DFT results

When the reaction O-H* + InCp → O-In* + CpH (InCp = (cyclopentadienyl)indium) at a full inhibitor layer of (dimethylamino)trimethylsilane (bound by SiMe3(NMe2) + H* → SiC3H9* + C2H7N; 2.8 per nm²), less one molecule per cell, on a-SiO2 slab with 4.1 surface OH per nm² (1.45 nm² cell, gas at 10 Pa) is calculated with transition-state theory on r2SCAN+rVV10 (remark: not checked against measurements; one patch of a glass that a learned potential made; the slab has a lower form; with estimated vibrations), the log10(r_net / s⁻¹) per site at 150 °C, competing reactions neglected is -2.5, the log10(r_net / s⁻¹) per site at 250 °C, competing reactions neglected is -1.9 and the log10(r_net / s⁻¹) per site at 350 °C, competing reactions neglected is -1.5.